Computed values

Compound, Case, Method, Remark, Result
"Si(111), with one H on each top Si atom", "etch step (*Si)GeCl3 → *SiCl + GeCl2(g) (GeCl2 leaving), 1.15 nm² cell", HSE06-D3(BJ)//r2SCAN+rVV10 with a CCSD(T) cluster correction, r2SCAN+rVV10 missed its lab check on barriers, energy barrier 1.37 eV; energy barrier for the back reaction from the adsorbed product complex 0.93 eV
"hydroxylated (101) surface of α-cristobalite SiO2, 4.9 OH nm⁻², all single silanols", "reaction O-InMe2* + NH3 → O-InMe(NH2)* + CH4 (co-reactant's ligand exchange; following O-H* + InMe3 → O-InMe2* + CH4; the grafted In is bonded to one O and one OH of the surface), cell cross-section 1.63 nm² parallel to the surface", HSE06-D3(BJ)//r2SCAN+rVV10, r2SCAN+rVV10 missed its lab check on barriers, activation barrier relative to the adsorbed state 1.22 eV; TS energy vs. separated reactants 0.34 eV; reverse barrier height with respect to the products in their adsorbed state 1.12 eV